Calculations on AlInGa6Te6Se2 (Cm, #8) with rev-vdW-DF2 yield an average volume per atom of 30 Å³/atom. With PBEsol, we obtain for a slab model of the (110) surface of Cs2NaTiCl6 (thickness ~11 Å, Br replacing the outermost Cl atoms) a largest on-site spin moment of 1.012 μB. With HSE06, we obtain for the (11-20) surface of CuIrS2 (R-3m) (10.7 Å film) a calculated E_gap of 1.1 eV. Calculations on a (100)-oriented surface of SrV3O8 (C2/m, #12) (thickness t = 4.3 Å) with r2SCAN yield a mean NN distance of 1.793 angstrom, a slab thickness between the outermost nuclei of 2.046 angstrom and a minimum interatomic distance of 1.609 angstrom. Calculations on the neutral point defect v_O (next to 4 Y) in Y6IrO12 (R-3, #148) (supercell of 38 atoms) with PBEsol yield a total magnetization of the cell of 4 μB and a largest on-site spin moment of 1.001 μB. With PBEsol, we obtain for Pb2Hf5ZrO14 (Pm) a formation enthalpy of -3.2 eV per atom. With r2SCAN, we obtain for the neutral point defect v_Mg (site 1 of 2) in Mg7TiH16 (Fm-3m, #225) (supercell of 24 atoms) a mean outward relaxation of the nearest neighbours around the defect of 0.256 angstrom and a max. displacement of host atoms of 0.256 angstrom. With PET-OMat-S (machine-learned potential), we obtain for CoPt4 (I4/m, #87) an elastic constant C44 of 91.81 GPa, a Poisson's ratio (Hill) of 0.354, a polycrystalline P-wave velocity of 4.069 km s⁻¹, an isotropic aggregate V_S of 1.933 km s⁻¹ and a Debye temperature from elastic wave velocities of 263.4 K. With PBEsol, we obtain for the (11-20) surface of Hf4AuC2P (P-6m2) (5.0 Å film) an electron work function of 3.8 eV. Calculations on a (11-20)-oriented surface of Y2NiZnO6 (R-3, #148) (thickness t = 5.4 Å) with HISS yield a VBM depth below vacuum of 8.0 eV. With r2SCAN, we obtain for Rh2AgZn3 (Cmmm, #65) a unit cell dimension a of 4.227 angstrom, a lattice constant b of 12.73 angstrom and a lattice constant c of 3.096 angstrom. With PBEsol, we obtain for a neutral S vacancy (3-fold site) in V4PdS8 (I-4m2) (26-atom cell) (remark: doubtful: the cell, or its vacuum, may be too small for this result) a density of states N(E) averaged over approximately E_F ± 0.4 eV of 0.688 states/eV per atom. With r2SCAN+rVV10+SOC, we obtain for Pd substituting for Nb in Nb3Ir (Pm-3n) (1 in 24) a density of states N(E) averaged over approximately E_F ± 0.4 eV of 0.691 states/eV per atom. With HSE06, we obtain for a (100)-oriented surface of Al2SSe2 (Imm2, #44) (thickness t = 11.4 Å) a mean NN distance of 2.258 angstrom, a slab thickness between the outermost nuclei of 11.23 angstrom and a minimum interatomic distance of 2.171 angstrom. Calculations on the point defect Cu_Al in Mo3Co3Al2 (R32, #155) (on 1 of 8 sublattice sites) with HSE06 yield a density of states N(E) averaged over approximately E_F ± 0.4 eV of 0.599 states/eV per atom. Calculations on a (110)-oriented surface of Y3Cu2 (Cmmm, #65) (thickness t = 8.5 Å) with mBEEF (remark: doubtful: it includes the strain energy of another functional's geometry) yield a surface energy per unit area of 1.2 J m-2. Calculations on the point defect Y_Yb in YbPdCu4 (F-43m, #216) (on 1 of 4 sublattice sites) with r2SCAN+SOC yield a substitutional energy of -0.3 eV. With HSE06, we obtain for the point defect Cr_Mo in La2MoO6 (P2_1/c, #14) (on 1 of 4 sublattice sites) a substitutional energy of 3.8 eV. With PBEsol, we obtain for the neutral point defect v_In (site 2 of 4) in In4AlN5 (Cm, #8) (relative to the pure elements, supercell of 30 atoms) an E_f of 6.4 eV. Calculations on the neutral point defect Na_Ir in NaIrS2 (R-3m, #166) (relative to the pure elements, supercell of 28 atoms) with r2SCAN yield an E_f of 0.0 eV. With HSE06, we obtain for the point defect Au_Pt in Cs3PtH5 (P4/mbm, #127) (on 1 of 4 sublattice sites) (remark: doubtful: it includes the strain energy of another functional's geometry) a substitutional energy of 2.6 eV. Calculations on a (100)-oriented surface of InMnF3 (Ama2, #40) (thickness t = 4.1 Å) with HSE06 (remark: not the ground state) yield a largest on-site spin moment of 4.258 μB. Calculations on the point defect Ge_Sn in TaSn2 (P3_212, #153) (on 1 of 18 sublattice sites) with HSE06 (remark: doubtful: it includes the strain energy of another functional's geometry) yield a substitutional energy of -0.3 eV. Calculations on the point defect In_Al in Ga3AlSb4 (Pm, #6) (on 1 of 4 sublattice sites) with r2SCAN+rVV10 yield a substitutional energy of 0.2 eV. With HSE12s, we obtain for the point defect Ni_Li in a sheet of LiH2N (doped with 25% nickel) (remark: doubtful) a CBM depth below vacuum of 1.5 eV. With MACE-MPA-0 (machine-learned potential), we obtain for the (10-10) surface of D019 WIr3 (P63/mmc) (19.0 Å film) a surface energy per unit area of 2.9 J m-2. With MS-B86bl, we obtain for the point defect Pt_Sb (3-fold site) in Sb2AsS2 (C2/m, #12) (on 1 of 12 sublattice sites) (remark: doubtful: it includes the strain energy of another functional's geometry) a substitutional energy of 0.9 eV. Calculations on Re substituting for Ti in CaTi2O4 (Cmcm) (1 in 12) with r2SCAN yield a substitutional energy of 5.4 eV. Calculations on Tl4ZrTe4 (C2/m, #12) with PBEsol yield a lowest optical phonon frequency at Γ (imaginary shown as negative) of 24.29 1/cm. With PBEsol+D3, we obtain for BaSr3Po4 (Pm-3m) an average volume per atom of 39 Å³/atom. With HSE06, we obtain for Mg2Rh5AlB2 (P4/mbm) a formation enthalpy of -0.9 eV per atom. Calculations on NbIrCuAl (F-43m, #216) with PBEsol yield a B_0 of 215 GPa.